Q: What does rev-vdW-DF2 give for ordered Zr$_{0.5}$Ti$_{0.5}$C (space group Pmmn)?
A: The formation energy is -0.92 eV per atom.

Task: estimate the DFT (PBEsol) result for BaFeTeO6 (space group P312) (remark: doubtful).
Answer: lowest zone-center optical phonon frequency (negative if imaginary) 90.78 cm^-1

Task: estimate the DFT (PBEsol) result for ScInGa2N4 (space group R-3m) (-2.4% biaxial strain in the (0001) plane).
Answer: V/N 10.2 Å³ per atom

Task: estimate the HSE06 hybrid DFT result for CaMg$_2$Al$_2$ (space group I4/mmm).
Answer: formation energy -0.12 eV per atom

Q: What does rVV10 give for P$_2$S$_3$ (space group Pmn2$_1$) (remark: without LO-TO splitting)?
A: The highest Γ-point phonon frequency is 480 cm^-1.

Task: estimate the HSE06 hybrid DFT result for WVN (space group P3m1).
Answer: N(E) within ~0.2 eV of E$_F$ 0.527 states/eV per atom, average Fermi velocity 6.141 10⁵ m/s, Hill shear modulus 138.6 GPa, VRH Young's modulus 363.1 GPa, elastic stiffness coefficient c$_{11}$ 517.5 GPa and elastic stiffness coefficient c$_{12}$ 173.8 GPa

Q: What does rVV10 give for Sn$_2$TiS$_2$Se$_4$ (space group P$\bar{3}$m1) ((0001) plane strained biaxially by +3%, remaining dimensions unchanged) (remark: without LO-TO splitting)?
A: The highest Γ-point phonon frequency is 246 cm^-1.

Task: estimate the optB88-vdW result for NiAs-type SnCu (+1.5% [0001]/[11$\bar{2}$0] shear strain).
Answer: lowest zone-center optical phonon frequency (negative if imaginary) 92.26 cm^-1

Task: estimate the r2SCAN+SOC result for Nb$_2$CN (space group Imm2).
Answer: computed bandgap energy 0.00 eV

Q: What does MACE-MPA-0 (machine-learned potential) give for Cr$_2$MoFe$_6$Si$_3$ (space group Immm)?
A: The V/N is 11.2 Å³ per atom.

Q: What does HSE06 hybrid DFT give for Ta2NbAsSb2 (space group Amm2) (remark: without LO-TO splitting)?
A: The highest Γ-point phonon frequency is 250 cm^-1.

Task: estimate the r2SCAN meta-GGA result for Na$_2$CuAsS$_4$ (space group I$\bar{4}$2m).
Answer: formation energy -0.62 eV per atom

Task: estimate the DFT (PBEsol) result for NaAsTe$_2$ (space group R3m).
Answer: effective mass of electrons 0.11 m_0

Q: What does GAM give for Ca$_2$LaTaO$_6$ (space group R$\bar{3}$)?
A: The total (electronic + ionic) dielectric constant is 52.4.
Experimentally, Ca(La0.5Ta0.5)O3 (alloy, perovskite, P21/c) has a static permittivity of 23 (ceramic, microwave frequency).

Q: What does HSE06+D3(BJ) give for Bi3SbSSeTe4 (space group Cm) (remark: doubtful: it includes the strain energy of another functional's geometry)?
A: The mixing energy relative to Sb$_4$SSeTe$_4$ and Bi$_4$SSeTe$_4$ in the Cm structure is 8.923 meV per atom.

Task: estimate the DFT (PBEsol) result for Ru$_2$NiCu (space group R$\bar{3}$m).
Answer: bulk modulus K 263 GPa